Calculated properties

Within rev-vdW-DF2//r2SCAN+rVV10, the reaction MoOF4 → MoOF3* + F* at a full inhibitor layer of acetic acid (bound by AcOH + NH2* → C2H3O2* + NH3; 4.3 per nm²) on amorphous Si$_{3}$N$_{4}$ film surface with NH$_{2}$ and NH site densities of 4.3 and 4.3 nm⁻², respectively (A = 1.16 nm² per cell) (remark: not checked against measurements; from a constrained structure, not a true saddle; its edge-sharing tetrahedra may be unusually reactive; one patch of a glass that a learned potential made; the slab has a lower form; the true top may be higher) is found to have a TS energy relative to separated reactants of 0.12 eV, an activation energy from the adsorbed state of 1.19 eV and a change in transition-state energy on inhibition, inhibited minus uninhibited, most favourable site on each surface of 0.39 eV.
The reaction O-[C4H12NSi]* + CoCp2 → O-Co(C5H5)* + [C4H12NSi]C5H5 (CoCp2 = bis(cyclopentadienyl)cobalt) at a full inhibitor layer of bis(dimethylamino)dimethylsilane (bound by SiMe2(NMe2)2 + H* → SiC4H12N* + C2H7N; 0.7 per nm²) on methyl-terminated amorphous SiO$_{2}$ with residual OH (2.8 Si-CH$_{3}$ and 1.4 OH per nm²), a model of SiOCH (A = 1.45 nm² per cell) was studied in HSE06-D3(BJ)//r2SCAN+rVV10 (remark: not checked against measurements; from a constrained structure, not a true saddle; its electronic state is in doubt; one patch of a glass that a learned potential made; the slab may have a lower form), where its TS energy relative to separated reactants equals 3.87 eV and its activation energy from the adsorbed state equals 4.55 eV.
The reaction O-[C4H12NSi]* + HfCp2Cl2 → O-Hf(C5H5)2Cl* + [C4H12NSi]Cl (HfCp2Cl2 = dichlorobis(cyclopentadienyl)hafnium) at a full inhibitor layer of bis(dimethylamino)dimethylsilane (bound by SiMe2(NMe2)2 + H* → SiC4H12N* + C2H7N; 1.7 per nm²) on a-HfO$_{2}$ with an OH site density of 6.7 sites/nm² (A = 1.19 nm² per cell) was studied in r2SCAN+rVV10 (remark: not checked against measurements; from a constrained structure, not a true saddle; one patch of a glass that a learned potential made), where its TS energy relative to separated reactants equals 3.15 eV and its activation energy from the adsorbed state equals 3.82 eV.
The reaction [C11H19O2]* + Mo(CO)6 → [C11H19O2]Mo(CO)5* + CO at a full inhibitor layer of 2,2,6,6-tetramethyl-3,5-heptanedione (enol) (bound by Hthd + OH* → C11H19O2* + H2O; 1.8 per nm²), less one molecule per cell, on amorphous Al2O3 with 7.2 OH per nm² (1.11 nm² cell) was studied in r2SCAN+rVV10 (remark: not checked against measurements; one patch of a glass that a learned potential made; the slab has a lower form), where its TS energy relative to separated reactants equals 1.17 eV, its activation energy from the adsorbed state equals 1.92 eV, its adsorbed-product state energy with respect to the isolated reactants equals 0.58 eV and its reaction energy from the separated reactants to the separated products equals 0.80 eV.
The reaction HfCp(NMe2)3 → C11H22HfN3* + H* (by C-H scission; HfCp(NMe2)3 = (cyclopentadienyl)tris(dimethylamido)hafnium) at a full inhibitor layer of ethanol (bound by EtOH → C2H5O* + ½ H2; 5.7 per nm²), less one molecule per cell, on clean Ru(0001) surface (A = 1.57 nm² per cell) was studied in rev-vdW-DF2//r2SCAN+rVV10 (remark: not checked against measurements; an unconfirmed saddle; the inhibitors move aside, over an unknown barrier), where its TS energy relative to separated reactants equals 0.62 eV, its activation energy from the adsorbed state equals 1.21 eV and its change in transition-state energy on inhibition, inhibited minus uninhibited, most favourable site on each surface equals 2.95 eV.
The reaction [C2H3O2]* + Mo(cht)(CO)3 → [C2H3O2]Mo(cht)(CO)2* + CO (Mo(cht)(CO)3 = tricarbonyl(cycloheptatriene)molybdenum) at a full inhibitor layer of acetic acid (bound by AcOH → C2H3O2* + ½ H2; 7.4 per nm²) on clean W(110) surface (A = 1.48 nm² per cell) was studied in optB88-vdW//r2SCAN+rVV10 (remark: not checked against measurements; an unconfirmed saddle), where its TS energy relative to separated reactants equals 1.07 eV and its activation energy from the adsorbed state equals 1.85 eV.